First-principles data

compound	symmetry	case	method	theoretical band gap [eV]
Pb2Sn2SeSTe2	Pmm2	-	DFT-PBEsol	0.00
HgP$_{2}$	P6$_{3}$/mmc	(11$\bar{2}$0)-oriented surface, 4.9 Å thick film	DFT-PBEsol	0.99